Computed values

surface Mo–N(CH<sub>3</sub>)<sub>2</sub> bond scission, Mo(N(CH<sub>3</sub>)<sub>2</sub>)4* → Mo(N(CH<sub>3</sub>)<sub>2</sub>)3* + N(CH<sub>3</sub>)<sub>2</sub>*, on Mo(110) with 14.3 preadsorbed Zn per nm², supercell area of 1.75 nm² by optB88-vdW//rev-vdW-DF2 (remark: the same calculation in rev-vdW-DF2 missed its lab check on clean surfaces' barriers; DFT didn't follow the whole path; it binds differently on the clean surface) → energy of the transition state less that on the clean surface, both relative to the gas 3.69 eV
N<sub>2</sub>O* → NO* + N* step on iridium(111) carrying 2.5 preadsorbed N,N'-dimethylacetamidinate (Me-amd) ligands per nm², 1.61 nm² cell, Me-amd: N,N'-dimethylacetamidinate by rev-vdW-DF2 (remark: this method missed its lab check on clean surfaces' barriers; the barrier may be too high, as the path starts above the reactants' lowest state; the clean surface's cell may differ in width) → energy of the transition state less that on the clean surface, both relative to the gas -0.13 eV
the reaction CH3OH* → CH2OH* + H* on Ru(0001) precovered with 3.1 Me-amd per nm², 1.59 nm² cell, Me-amd: N,N'-dimethylacetamidinate by r2SCAN+rVV10//rev-vdW-DF2 (remark: the same calculation in rev-vdW-DF2 missed its lab check on clean surfaces' barriers; it binds differently on the clean surface; the clean surface's cell may differ in width) → energy of the transition state less that on the clean surface, both relative to the gas 0.52 eV
the reaction Rh(CH2CHCHCH2)(Cp)* → Rh(Cp)* + CH2CHCHCH2* on Rh(111) precovered with 1.9 (Cp) per nm², 1.57 nm² cell by RPBE//rev-vdW-DF2 (remark: the barrier may be too high, as the path starts above the reactants' lowest state; DFT didn't follow the whole path; the clean surface's value is doubtful; it binds differently on the clean surface) → energy of the transition state less that on the clean surface, both relative to the gas 2.91 eV
splitting of surface-bound NH<sub>3</sub> into adsorbed NH<sub>2</sub> and one hydrogen adatom on the silicon-terminated (10-12) face of TaSi<sub>2</sub> precovered with 7.9 nitrogen atoms per square nanometer, supercell area of 1.53 nm² by r2SCAN+rVV10//rev-vdW-DF2 (remark: the same calculation in rev-vdW-DF2 missed its lab check on clean surfaces' barriers; the barrier may be too high, as the path starts above the reactants' lowest state; the surface itself rearranges; the layer rearranges into a higher form than its reference, and a lower one may exist; the search may have missed a lower arrangement of the layer; may include a further rebuilding of the surface) → energy of the transition state less that on the clean surface, both relative to the gas -0.43 eV
WO<sub>2</sub>F<sub>2</sub>* → WO<sub>2</sub>F* + F* on O-precovered, Si-terminated tetragonal WSi<sub>2</sub>(112) (4.8 O/nm²), supercell area of 1.24 nm² by r2SCAN+rVV10//rev-vdW-DF2 (remark: the same calculation in rev-vdW-DF2 missed its lab check on clean surfaces' barriers; the barrier may be too high, as the path starts above the reactants' lowest state; the saddle has no imaginary mode on a rigid slab; the surface itself rearranges) → energy of the transition state less that on the clean surface, both relative to the gas -0.27 eV
MoOCl<sub>4</sub>* → MoCl<sub>4</sub>* + O* on H-precovered, Si-terminated tetragonal MoSi<sub>2</sub>(112) (7.3 H/nm²), supercell area of 1.24 nm² by r2SCAN+rVV10//rev-vdW-DF2 (remark: the same calculation in rev-vdW-DF2 missed its lab check on clean surfaces' barriers; the barrier may be too high, as the path starts above the reactants' lowest state; the surface itself rearranges; the layer rearranges into a higher form than its reference, and a lower one may exist; the clean surface's value is doubtful) → energy of the transition state less that on the clean surface, both relative to the gas 1.59 eV
the reaction SiH3N(CH3)2* → SiH2N(CH3)2* + H* on Si-terminated C54-TiSi2(111) precovered with 5.9 I per nm², 1.36 nm² cell by optB88-vdW//rev-vdW-DF2 (remark: the same calculation in rev-vdW-DF2 missed its lab check on clean surfaces' barriers; the layer has a lower arrangement that the search missed; the saddle has no imaginary mode on a rigid slab; the surface itself rearranges; it binds differently on the clean surface) → energy of the transition state less that on the clean surface, both relative to the gas 1.35 eV
the reaction Al(C2H5)3* → Al(C2H5)2* + C2H5* on Al-terminated γ-TiAl(110) precovered with 6.6 I per nm², 1.37 nm² cell by optB88-vdW//rev-vdW-DF2 (remark: the same calculation in rev-vdW-DF2 missed its lab check on clean surfaces' barriers; the surface itself rearranges; may include a further rebuilding of the surface; only an estimate, as no saddle converged; it binds differently on the clean surface) → energy of the transition state less that on the clean surface, both relative to the gas 1.66 eV
reaction Ru(chd)(CO)3* → Ru(CO)3* + chd* on Al-terminated RuAl(100) precovered with 4.3 C2H5 per nm², 1.61 nm² cell, chd: 1,3-cyclohexadiene by optB88-vdW//rev-vdW-DF2 (remark: the same calculation in rev-vdW-DF2 missed its lab check on clean surfaces' barriers; the clean surface's value is doubtful; it binds differently on the clean surface) → energy of the transition state less that on the clean surface, both relative to the gas 0.50 eV
reaction Ni(CH2CHCH2)(Cp)* → Ni(CH2CCH2)(Cp)* + H* on Ni-terminated δ-Ni2Si(100) (axes b < a < c) precovered with 1.9 CH2CHCH2 per nm², supercell area of 1.05 nm² by rev-vdW-DF2 (remark: this method missed its lab check on clean surfaces' barriers; the layer rearranges into a higher form than its reference, and a lower one may exist; close to its periodic image, so may depend on the cell's size; DFT didn't follow the whole path; it binds differently on the clean surface) → energy of the transition state less that on the clean surface, both relative to the gas 0.92 eV
the reaction Al(CH3CH(CH2)CH3)3* → Al(CH3CH(CH2)CH3)2* + CH3CH(CH2)CH3* on Al/Ni-terminated NiAl(110) precovered with 1.8 PF3 per nm², 1.64 nm² cell by r2SCAN+rVV10//rev-vdW-DF2 (remark: the same calculation in rev-vdW-DF2 missed its lab check on clean surfaces' barriers; the saddle has no imaginary mode on a rigid slab; the clean surface's value is doubtful) → energy of the transition state less that on the clean surface, both relative to the gas -0.12 eV